Computed values

Li3Y13O10N6 (space group P4/mmm, tetragonal), compare: mixture by LDA → computed band gap in LDA 0.00 eV
V2SnC MAX phase, compare: mixture by LDA → computed band gap in LDA 0.00 eV
MnPd2 (space group Immm, orthorhombic), compare: structure by LDA → computed band gap in LDA 0.00 eV
InAlO3 (space group Pnma, orthorhombic), compare: mixture by LDA → computed band gap in LDA 2.70 eV